- CsLiWO4 [#82]: PBE average volume per atom 21.5 Å3/atom
- Th4U3Tc3 [#186]: r²SCAN average volume per atom 25.1 Å3/atom